Within SCAN+rVV10, HfZrSe10 (Amm2) is found to have an energy of mixing from ZrSe5 and HfSe5 in the Cmcm structure of 0.207 meV/atom.